Calculated properties

r²SCAN+rVV10 run on NbWS4 (Pm) finished: V/N = 18.7 Å^3/atom